Cu2HgSiS4 (space group Pmn21), Te substituting for S (site 3 of 3), 1 in 16
functional: PBEsol
substitutional energy: 1.1 eV

Ti4MoIr3 (space group I4/mmm), (100) surface, 6.6 Å film
functional: HSE06
N(E) within ~0.2 eV of E_F: 0.511 states/eV per atom

Ti2Al (space group Pnma), (001) facet, 12.6-Å-thick slab
functional: r2SCAN
workfunction: 3.7 eV

Mg2ZnWO6 (space group R3), Ga_Mg (site 2 of 2), site fraction 1/8
functional: HSE06
remark: doubtful: it includes the strain energy of another functional's geometry
substitutional energy: 3.6 eV

InGa3Al2Sb6 (space group C2), neutral Ga vacancy (site 2 of 3), 36-atom cell, from the pure elements
functional: MACE-MPA-0 (machine-learned potential)
energy of formation: 1.4 eV

KSrBr3 (space group Cmcm)
functional: PBEsol
compression modulus: 17 GPa

Ag3Sn (space group I4/mmm)
functional: TM
N(E) within ~0.4 eV of E_F: 0.290 states/eV per atom

Fr2PtH2 (space group I4/mmm)
functional: HISS
calculated energy gap: 2.2 eV

ordered Ta0.25Nb0.75Al3 (space group P2/m)
functional: HSE06
N(E) within ~0.4 eV of E_F: 0.125 states/eV per atom

BaNi2SnSb (space group P4/nmm), (100) facet, 6.8-Å-thick slab
functional: BEEF-vdW
remark: doubtful: it includes the strain energy of another functional's geometry
surface energy γ: 0.7 J/m2

InGa2P2Sb (space group Imm2), (010) surface, 8.2 Å film
functional: optB88-vdW
E_vac − E_CBM: 4.1 eV

Li2NiCu9 (space group P-3m1)
functional: r2SCAN
N(E) within ~0.4 eV of E_F: 0.350 states/eV per atom
energy relative to the composition-weighted average of LiCu3 and NiCu3 in their Pm-3m forms: -12.23 meV/atom

Ti5MoMn6, (001) film, about 12 Å thick ({110} on the underlying cubic axes), with Nb for the outermost Ti
functional: PBEsol
N(E) within ~0.2 eV of E_F: 0.842 states/eV per atom
degree of spin polarisation around E_F: -21.92 %
maximum spin magnetic moment on a single atom: 1.530 Bohr magnetons

Cu3O (space group P-31m)
functional: r2SCAN
D_calc: 8.008 g/cm³
average nearest-neighbor distance: 2.057 angstrom
lattice constant a: 4.729 angstrom
lattice constant c: 4.424 angstrom
mean Cu–neighbor distance (2 nearest neighbors): 2.057 angstrom

Hf3Zn3N (space group Fd-3m), In_Hf, site fraction 1/12
functional: HISS
N(E) within ~0.4 eV of E_F: 0.428 states/eV per atom

beta-lead(IV) oxide (space group P4_2/mnm), (110) facet, 10.6-Å-thick slab
functional: HSEsol
calculated E_g^dir: 0.881 eV

L12 zirconium trialuminide, Vac_Zr (q = 0), 32-atom supercell
functional: LDA
N(E) within ~0.4 eV of E_F: 0.337 states/eV per atom

HfV2P (space group Cmcm)
functional: r2SCAN
formation energy: -0.9 eV per atom

Pb2AsI (space group R3m), Sn substituting for As, 1 in 7
functional: r2SCAN+SOC
remark: doubtful: it includes the strain energy of another functional's geometry
substitutional energy: 0.8 eV

CrPd12Bi3 (space group P4/mmm), Pd_Bi (q = 0) (site 2 of 2), 32-atom cell, chemical potentials of the pure elements
functional: PET-OMat-S (machine-learned potential)
energy of formation: 0.6 eV

InGa2Al3As6 (space group R3), Si_As (site 2 of 4), site fraction 1/24
functional: PET-OMAD-S (machine-learned potential)
substitutional energy: 1.6 eV

Hf5Ge3 (space group P6_3/mcm), Au_Hf (15-fold site), site fraction 1/20
functional: r2SCAN+SOC
remark: doubtful: it includes the strain energy of another functional's geometry
substitutional energy: 1.5 eV

fcc Ir (space group Fm-3m), (311) surface, 10.4 Å film
functional: HSE03
remark: doubtful: it includes the strain energy of another functional's geometry
surface energy γ: 3.2 J/m2

Hf2TaIr (space group P4/mmm), (110) surface, 6.9 Å film
functional: PBEsol
surface energy γ: 2.3 J/m2